First-principles data

According to r2SCAN, Ni/Si-terminated L12 Ni3Si(100) with a flat, clean surface (primitive surface cell) (remark: not checked against measurements) has an electron interband reflection coefficient of 0.10.